{"formula": "Y2BiSe", "sg": "R-3m", "xc": "r²SCAN+rVV10", "V_zz(Se) [×10²¹ V/m²]": -3.76, "η of the EFG at Se": 0.00}
{"formula": "KLiInF5", "sg": "C2/c", "xc": "DFT (r2SCAN)", "V_zz(K) [×10²¹ V/m²]": 3.15, "η of the EFG at K": 0.15, "magnitude of e²qQ/h at the K site [MHz]": 4.60, "highest-frequency K NQR line [MHz]": 2.31, "V_zz(Li) [×10²¹ V/m²]": 0.033, "η of the EFG at Li": 0.34}
{"formula": "CaRh2Ga", "sg": "P6_3/mmc", "xc": "DFT (r2SCAN)", "V_zz(Rh) [×10²¹ V/m²]": -8.57, "η of the EFG at Rh": 0.07}
{"formula": "CaMg9Au2", "sg": "I4_1/amd", "xc": "DFT (r2SCAN)", "V_zz(Ca) [×10²¹ V/m²]": -0.50, "η of the EFG at Ca": 0.00, "magnitude of e²qQ/h at the Ca site [MHz]": 0.492, "highest-frequency Ca NQR line [MHz]": 0.105}